Calculated properties

Calculations on cubic ordered Cd₀.₂₅Hg₀.₇₅Te [P4̄3m, cubic] with PBE+D3 yield an energy of mixing from CdTe and HgTe in the F-43m structure of 3.562 meV/atom.